Task: estimate the ωB97M-V/C-PCM//B3LYP-D4 result for the aqueous cleavage of the Si-H bond of SiH2(NH2)-H (a cluster model of hydrogen-rich nitride or polysilazane) by water (in neat water with 3 additional explicit waters, associative route) (remark: this method missed its lab check; the change with temperature is unreliable; probably overstates the barrier, as another protonated group would leave first).
Answer: log₁₀(k$_{TST}$/s⁻¹) per bond (pure H₂O, 80 °C) -2.8 and log₁₀(k$_{TST}$/s⁻¹) per bond (pure H₂O, 160 °C) -0.8

Q: What does DFT-r2SCAN give for a substitutional vanadium impurity at the Cu site in cuprite copper(I) oxide?
A: The distance between V and its nearest neighbor O in the +2 charge state is 1.87 Å, the distance of the V atom from the lattice site, charge +2 is 0.04 Å, the distance between V and its nearest neighbor O in the +1 charge state is 1.88 Å, the distance of the V atom from the lattice site, charge +1 is 0.20 Å, the distance between V and its nearest neighbor O in the -1 charge state is 1.75 Å and the distance of the V atom from the lattice site, charge -1 is 0.32 Å.

Task: estimate the PBEsol ΔSCF on r²SCAN geometries result for F on O's site next to N on O's site in alpha-SnO in P4/nmm (charge 0, atom: N with 4 Sn at 2.16 to 2.20 Å, 1 F at 2.75 Å and 3 O at 2.78 Å, part of the defect) (remark: such values missed their lab check).
Answer: N 1s XPS chemical shift vs. N on the O site (q = -1) 0.28 eV

Q: What does DFT-r2SCAN give for In migration by the vacancy mechanism in NbAl3 in I4/mmm (on Al's site, paired with a vacancy of Al) (remark: this method missed its lab check)?
A: The activation energy of diffusion at a fixed vacancy concentration is 0.87 eV.

Task: estimate the r²SCAN+rVV10//rev-vdW-DF2 result for AlCl on Al/Rh-terminated RhAl(110) in the presence of preadsorbed Al(CH$_{3}$) (5.9 × 10¹⁴ cm⁻²) (lateral cell area: 1.01 nm²) (remark: the same calculation in rev-vdW-DF2 missed its lab check on clean surfaces).
Answer: ΔE$_{ads}$ (negative for stable adsorption) -2.84 eV and change in adsorption energy relative to the clean surface (positive = weaker binding) 0.72 eV

Q: What does PBE0-D3(BJ)//ωB97X-D3(BJ) give for the gas-phase dissociative electron attachment e⁻ + AlMe3(PH3) → AlMe2(PH3)⁻ (as loosely held pieces) + CH3 (remark: not checked against measurements; another form is lower in this method)?
A: The thermodynamic threshold (T = 0 K) is 2.90 eV.

Q: What does DFT-HSE06 give for a complex of a substitutional Ca impurity at the Al site and Cu at an interstitial site in alpha-aluminum oxide in R-3c, No. 167 (charge +2, spin 1, about C1 symmetry, nucleus: O with 1 Cu at 1.87 Å, 3 Al at 1.88 to 2.10 Å and 1 Ca at 2.33 Å, 1.87 Å from the atom with the most spin)?
A: The oxygen-17 hyperfine interaction tensor eigenvalue closest to zero is -0.78 MHz, the ¹⁷O HFC principal value A$_{ii}$ (second largest in magnitude) is -0.91 MHz, the ¹⁷O A-tensor eigenvalue of largest magnitude is -54.3 MHz and the core-polarisation term of the isotropic ¹⁷O HFCC is 14.2 MHz.

Task: estimate the binary-encounter-Bethe (BEB) theory on G0W0 levels//ωB97X-D3(BJ) result for gaseous MgHEt (name: ethylhydridomagnesium) (remark: not checked against measurements).
Answer: ionization rate constant K$_{iz}$ for Maxwellian electrons at T$_{e}$ = 2 eV 4.8e-16 m³/s, ionization rate constant K$_{iz}$ for Maxwellian electrons at T$_{e}$ = 3 eV 3.4e-15 m³/s, ionization rate constant K$_{iz}$ for Maxwellian electrons at T$_{e}$ = 5 eV 1.9e-14 m³/s and ionization rate constant K$_{iz}$ for Maxwellian electrons at T$_{e}$ = 10 eV 8.5e-14 m³/s

Q: What does LC-ωPBE-D3(BJ)/SMD//B3LYP-D4 give for Si-O cleavage by aqueous HF/HCl in a Si(OSiH$_{3}$)$_{2}$(OH)-OH cluster representing SiO$_{2}$ (3 additional explicit water molecules, 1 M preassociated etchant, alternative associative pathway, not the lowest path found) (remark: this method missed its lab check)?
A: The free energy of activation ΔG$_{act}$ (25 °C, max. rise from reactants or any prior minimum) is 68.2 kJ/mol.

Q: What does optB88-vdW on rev-vdW-DF2 geometries give for an ordered monolayer of the thiol C6H6S (R-SH → RS* + H*, R = phenyl, H* on a surface anion) on unfunctionalized AlN(10-10) (molecules packed at 2.59 per nm², 2 to a cell) (remark: this kind of calculation missed its lab check; such changes were mostly too negative)?
A: The ΔWF upon coating (vacuum-level offset, band bending not included) is -0.64 eV.

Task: estimate the LAK on r²SCAN geometries result for an O atom (bonded to 4 In; 2.98 Å from the defect) at an O vacancy holding one H (charge +1; as H on metal; the missing O was bonded to 4 In; nearest metals In at 2.2 Å, In at 2.4 Å, In at 2.6 Å, In at 2.7 Å and Ga at 2.9 Å) in amorphous In-Ga oxide (In:Ga = 3:1) (remark: such values missed their lab check; a learned potential made the glass).
Answer: ¹⁷O quadrupolar coupling constant C_Q 2.29 MHz

Q: What does DFT-r2SCAN give for a substitutional Pd impurity at the Be site in wurtzite beryllia (remark: this charge state isn't settled)?
A: The distance between Pd and its nearest neighbor O in the +2 charge state is 1.94 Å, the distance of the Pd atom from the lattice site, charge +2 is 0.22 Å, the distance between Pd and its nearest neighbor O in the +1 charge state is 1.96 Å, the distance of the Pd atom from the lattice site, charge +1 is 0.30 Å, the distance between Pd and its nearest neighbor O in the 0 charge state is 2.01 Å and the distance of the Pd atom from the lattice site, charge 0 is 0.17 Å.